With PBEsol, we obtain for neutral H<sub>i</sub> in Nb<sub>5</sub>SiAs<sub>2</sub> (space group C2/c) (simulation box of 32 atoms) (remark: doubtful: it relaxed to a cell whose proportions differ from the given one's by over 8%) a DOS within ~0.4 eV of E<sub>F</sub> of 0.531 states/eV per atom.

Calculations on neutral Co<sub>Zn</sub> in Mg<sub>2</sub>CoZn<sub>3</sub> (space group R-3m) (24-atom simulation cell, with respect to the elemental phases) with r2SCAN (remark: doubtful) yield a defect formation enthalpy ΔH<sub>f</sub> of 0.03 eV.

With EV93, we obtain for a (001)-oriented surface of YAgSe<sub>2</sub> (space group P2<sub>1</sub>2<sub>1</sub>2<sub>1</sub>) (6.8 Å thick) an ionization energy of 5.90 eV.

With PBEsol, we obtain for Sr<sub>6</sub>Pt<sub>2</sub>Au (space group P-31m) a V/N of 37.3 Å^3/atom.

Calculations on Mn<sub>V</sub> in VRuGa (space group I4mm) (1-in-9 replacement) with r2SCAN yield an energy of substitution of 0.41 eV.

Calculations on neutral V<sub>Pb</sub> (next to 6 S) in Pb<sub>7</sub>S<sub>6</sub>Se (space group R-3) (simulation box of 28 atoms) with PBEsol yield a calculated largest energy gap near the Fermi level of 0.525 eV and a calculated HOMO-LUMO energy gap ΔE<sub>HL</sub> of 0.000 eV.

With N12-SX, we obtain for the (11-20) surface of Mg4ZnSe5 (space group R3m) (4.1 Å film) a calculated energy band gap of 3.82 eV.

With r2SCAN, we obtain for Ni<sub>Co</sub> (site 3 of 3) in RuCo<sub>5</sub>Al<sub>6</sub> (space group Cmmm) (x_Ni = 20%) a DOS within ~0.4 eV of E<sub>F</sub> of 0.386 states/eV per atom.

Calculations on a (001)-oriented surface of Mg<sub>5</sub>TiIr<sub>6</sub> (space group Immm) (19.5 Å thick) with r2SCAN yield a DOS within ~0.2 eV of E<sub>F</sub> of 0.419 states/eV per atom.

Calculations on Mg<sub>3</sub>NbIr<sub>4</sub> (space group P4/mmm) with PBEsol yield a DOS within ~0.4 eV of E<sub>F</sub> of 0.268 states/eV per atom.

Calculations on neutral V<sub>Sn</sub> in Y<sub>3</sub>PtGa<sub>3</sub>Sn<sub>2</sub> (space group P31m) (27-atom simulation cell, with respect to the elemental phases) with SevenNet-0 (machine-learned potential) yield a defect formation enthalpy ΔH<sub>f</sub> of 1.29 eV.

With PBEsol, we obtain for Ag<sub>2</sub>Te<sub>2</sub>Se (space group C2/m) (remark: without LO-TO splitting) a highest phonon wavenumber at q = 0 (without LO–TO splitting) of 167 cm-1.

With BEEF-vdW, we obtain for PtPdTe4 (space group C2/m) (remark: doubtful: it includes the strain energy of another functional's geometry) a ΔH<sub>f</sub> of -0.30 eV atom⁻¹.

Calculations on neutral V<sub>Mo</sub> in WMoCrC<sub>3</sub> (space group P3m1) (simulation box of 24 atoms) with PBEsol (remark: doubtful: the average over energy may be far from the value at the Fermi level itself, and can even change the other way) yield a DOS within ~0.4 eV of E<sub>F</sub> of 0.319 states/eV per atom.

With r²SCAN+D3(BJ)-ATM, we obtain for a (11-20)-oriented surface of Sc<sub>6</sub>TeO<sub>12</sub> (space group R-3) (9.2 Å thick) an E<sub>surf</sub> of 1.61 J m-2.

With r2SCAN, we obtain for a (100)-oriented surface of ScRhCu<sub>2</sub> (space group I4/mmm) (3.7 Å thick) a mean nearest-neighbor separation of 2.457 angstrom, a film thickness measured between the outermost atomic centers of 2.448 angstrom and a shortest interatomic distance of 2.438 angstrom.

Calculations on neutral V<sub>Mo</sub> (site 1 of 2) in ZrWMo<sub>2</sub>S<sub>8</sub> (space group P3m1) (simulation box of 36 atoms) with optB88-vdW (remark: doubtful: the cells may differ in a second way, such as a distortion that only some of them made, so their differences needn't come from the stated change) yield a DOS within ~0.4 eV of E<sub>F</sub> of 0.186 states/eV per atom.

Calculations on a (010)-oriented surface of NbVMo<sub>2</sub>B<sub>4</sub> (space group Amm2) (7.9 Å thick) with HISS yield a DOS within ~0.2 eV of E<sub>F</sub> of 0.411 states/eV per atom.

With MACE-MPA-0 (machine-learned potential), we obtain for Mn<sub>Ru</sub> in Ru<sub>2</sub>PtGa<sub>3</sub> (space group P4/mmm) (1-in-8 replacement) an energy of substitution of 0.40 eV.

With PBEsol, we obtain for YGaSc4Al4N10 (space group C2) a CBM effective mass of 0.43 m0.

With rev-vdW-DF2, we obtain for a neutral Si vacancy (next to 2 Ge and 2 Si) in Si4Ge3Sn (space group Cmm2) (32-atom cell) a calculated HOMO-LUMO energy gap ΔE<sub>HL</sub> of 0.000 eV.

Calculations on a (100)-oriented surface of CeRuSi<sub>3</sub> (space group I4mm) (8.3 Å thick) with HSE06 yield a DOS within ~0.2 eV of E<sub>F</sub> of 0.515 states/eV per atom.

With HSE06, we obtain for Sb substituting for Pd in PdAl2 (space group Fm-3m) (1 in 16) (remark: doubtful) a DOS within ~0.4 eV of E<sub>F</sub> of 0.292 states/eV per atom.

Calculations on ordered Sr<sub>0.25</sub>Ca<sub>0.75</sub>Cu (space group P3m1) with SevenNet-l3i5 (machine-learned potential) yield a ΔH<sub>f</sub> of -0.12 eV atom⁻¹.

With r2SCAN, we obtain for Co substituting for Al in AgAlTe2 (space group I-42d) (1 in 8) a net spin magnetisation per cell of 2 μB and a maximum site-projected spin moment of 2.176 μB.

Calculations on Nb<sub>3</sub>Ga<sub>2</sub>C (space group P4<sub>1</sub>32) with PET-OMAD-S (machine-learned potential) (remark: without LO-TO splitting) yield a highest phonon wavenumber at q = 0 (without LO–TO splitting) of 668 cm-1.

Calculations on Au<sub>Zn</sub> in wurtzite zinc(II) oxide (1-in-18 replacement) with EV93 yield a net spin magnetisation per cell of 1 μB and a maximum site-projected spin moment of 0.324 μB.

With LDA, we obtain for a (010) film of Ge9C (about 8 Å thick, with Si for the outermost Ge) a conduction band minimum below the vacuum level of 4.76 eV.

With PBEsol, we obtain for Ni substituting for Ir in IrIn6 (space group P4/mmm) (1 in 4) a DOS within ~0.4 eV of E<sub>F</sub> of 0.478 states/eV per atom.

With PET-MAD-S 1.6 (machine-learned potential), we obtain for Sb substituting for Te in Y4GeBi2Te (space group P2/m) (1 in 4) an energy of substitution of 0.81 eV.

With SOGGA, we obtain for a neutral Ag vacancy (site 1 of 2) in Ag2CuAlSe4 (space group I-4) (32-atom cell, from the pure elements) (remark: doubtful: it includes the strain energy of another functional's geometry) a defect formation enthalpy ΔH<sub>f</sub> of 1.28 eV.

Calculations on Ag<sub>2</sub>HfS<sub>2</sub>Te (space group C2/m) with HSE06 yield a ΔH<sub>f</sub> of -0.79 eV atom⁻¹.